DFT results

Crystal	Space group	Case	Theory	Remark	Result
Ca2NbN3	Cmc21, no. 36	C substituting for N (5-fold site), 8.33% C doping	HSE	-	a 11.36 Å; b-axis lattice constant 6.702 Å; lattice parameter c 5.176 Å; average distance from the dopant atom to the nearest neighboring atom 2.020 Å; volumetric strain based on volume per atom 1.771 %
In3BiTe	P21/m, no. 11	(010)-oriented surface, 4.7 Å slab	r²SCAN	-	vacuum work function 4.2 eV
CsMnO6At	P312	neutral Cs interstitial, 27-atom cell	revM06	doubtful	theoretical largest spacing between adjacent energy levels near the Fermi level 1.761 eV
Ag8SeTe3	P1, no. 1	neutral vacant Ag site (next to 3 Ag and 3 Te), 24-site supercell	r²SCAN	-	mean radial shift ⟨Δr⟩ of the defect's first neighbours (negative if inward) -0.115 Å; maximum atomic displacement in the host lattice 0.917 Å
Sr2Ti2AsSbOF2	I4mm, no. 107	-	SevenNet-0 (machine-learned potential)	-	elastic stiffness coefficient c44 30.91 GPa; isotropic Poisson ratio (VRH) 0.310; aggregate compressional wave velocity V_P 4.749 km s⁻¹; aggregate shear-wave velocity V_S 2.491 km s⁻¹; Debye characteristic temperature from elastic data 310.6 K
BaSi7P10	P1, no. 1	Te substituting for P (site 3 of 10), 1/20 substitution	HSE	doubtful: it includes the strain energy of another functional's geometry	energy of substitution 1.6 eV
FrPbCO3F	P-6m2	-	MS-B86bl	-	electron band mass 0.54 m₀
Ba6Mg5Ag	Cmmm, no. 65	-	N12	doubtful: it includes the strain energy of another functional's geometry	enthalpy of formation 0.0 eV/atom
CdHg2S3	Imm2, no. 44	(100)-oriented surface, 12.4 Å slab	HISS	-	CBM depth below vacuum 4.6 eV
UO2F2	-	sheet	HSE	-	CBM depth below vacuum 5.1 eV
HgIn2PbICl3	Cm, no. 8	-	r²SCAN	-	volume 32 A^3/atom
SrPt2In3	Cmcm, no. 63	(110)-oriented surface, 6.7 Å slab	GGA-PBEsol	doubtful	DOS within ~0.2 eV of E_F 0.516 states/eV per atom
WSi4C5	R3m, no. 160	-	r²SCAN	-	enthalpy of formation -0.1 eV/atom
BaSbGaS4	P21/m, no. 11	Br substituting for S (site 1 of 3), 1/16 substitution	B3PW91	-	theoretical ε(lowest unoccupied) − ε(highest occupied) 0.000 eV; maximum local spin moment 0.172 Bohr magnetons
SnGe2Si4	Imm2, no. 44	-	HISS	-	theoretical largest spacing between adjacent energy levels near the Fermi level 0.809 eV; theoretical ε(lowest unoccupied) − ε(highest occupied) 0.809 eV
ZrTaW4	P63mc, no. 186	-	vdW-DF-cx	-	DOS within ~0.4 eV of E_F 0.627 states/eV per atom